DFT results

r²SCAN predicts that neutral antisite Ga on the Al sublattice in AlGa3N4 in Pmm2 (pure-element reservoirs, 32-atom supercell) has a formation energy of 1.9 eV.

r2SCAN+D3(BJ) gives a neutral As-on-Zn antisite in CaZnAsH in R-3m (56-atom cell, from the pure elements) a formation energy of 2.3 eV.

PET-OMat-S (machine-learned potential) gives the neutral Ag vacancy (16-fold site) in Ag6Pt7 in R-3m (silver-rich, 52 atoms/cell) a formation energy of 0.9 eV.

r²SCAN gives the neutral Cr vacancy in CrGaMgS4 in Imma (pure-element reservoirs, 28-atom supercell) (remark: doubtful) a formation energy of 6.3 eV.

r²SCAN predicts that a neutral Si vacancy (3-fold site) in Sr3Si5 in P31m (48-atom cell, Si-rich) (remark: doubtful) has a formation energy of 2.0 eV.

r2SCAN+D3(BJ)-ATM gives the neutral Al vacancy (site 3 of 4) in Al2AsIn2N3 in Pm (pure-element reservoirs, 32-atom supercell) a formation energy of 5.8 eV.

MACE-MPA-0 (machine-learned potential) predicts that a neutral H interstitial in GeSi5 in R3 (48-atom cell, Si-rich) has a formation energy of 1.0 eV.

r²SCAN predicts that a neutral Ni vacancy (next to 8 Ni and 4 Ti) in TiNi5Cu2 in I4/mmm (32-atom cell, from the pure elements) has a formation energy of 1.8 eV.

GGA-PBEsol predicts that the neutral Si vacancy in CaPPd2Si in I4mm (pure-element reservoirs, 25-atom supercell) has a formation energy of 2.1 eV.

r2SCAN+SOC predicts that a neutral Al vacancy in Sc2Ga2Al in P4/mbm (30-atom cell, from the pure elements) (remark: doubtful: it includes the strain energy of another functional's geometry) has a formation energy of 2.1 eV.

r2SCAN+rVV10 predicts that the neutral F vacancy (5-fold site) in F5Fr4Tl in I4 (pure-element reservoirs, 40-atom supercell) has a formation energy of 5.3 eV.

LDA predicts that neutral antisite Ga on the P sublattice (site 7 of 7) in Ga4In3P7 in R3m (pure-element reservoirs, 42-atom supercell) (remark: doubtful: it includes the strain energy of another functional's geometry) has a formation energy of 2.0 eV.